Simulation summary

A two-dimensional crystal of hexagonal GaS (2 layers thick) was studied in PBE+D3(BJ), where its hole mass (harmonic mean over directions) equals 3.343 m_e.
Sb2S3 (#166) was studied in rev-vdW-DF2 (remark: doubtful: the gap is so narrow that the bands may be inverted), where its hole mass (harmonic mean over directions) equals 0.311 m_e.
Zn2SeTe (#156) was studied in WC, where its hole mass (harmonic mean over directions) equals 0.216 m_e.
A two-dimensional crystal of WSeTe (#58) (2 layers thick) was studied in GLLB-SC, where its hole mass (harmonic mean over directions) equals 0.444 m_e.
Pb4S2SeTe (P2/m) was studied in PBE (remark: doubtful), where its hole mass (harmonic mean over directions) equals 0.131 m_e.
Within RPBE, MgTe (F-43m) is found to have a hole mass (harmonic mean over directions) of 0.444 m_e.
ScIn3Si4O14 (#5) was studied in PBEsol (remark: doubtful), where its hole mass (harmonic mean over directions) equals 2.304 m_e.
YGaO3 (#167) was studied in PBEsol, where its hole mass (harmonic mean over directions) equals 1.253 m_e and its highest zone-centre vibration of the computed cell equals 705.2 cm⁻¹.
Te2TiO6 (#14) was studied in PBEsol, where its hole mass (harmonic mean over directions) equals 1.580 m_e.
Al4P2AsSb (Pm) was studied in PBEsol, where its hole mass (harmonic mean over directions) equals 0.248 m_e and its highest zone-centre vibration of the computed cell equals 416.6 cm⁻¹.
Within PBE, InGaAl2O6 (#8) is found to have a hole mass (harmonic mean over directions) of 0.994 m_e.
Within r2SCAN, a sheet of PtSTe (remark: doubtful) is found to have a hole mass (harmonic mean over directions) of 1.024 m_e.
Within PBE+D3(BJ), Sb2SeSI2 (#31) is found to have a hole mass (harmonic mean over directions) of 0.754 m_e.
BaCeO2F2 (#160) was studied in PBE (remark: doubtful), where its hole mass (harmonic mean over directions) equals 8.107 m_e.
Al2AsSb (#160) was studied in TPSS, where its hole mass (harmonic mean over directions) equals 0.211 m_e.
HgGeSe2 (#31) was studied in PW91, where its hole mass (harmonic mean over directions) equals 0.297 m_e.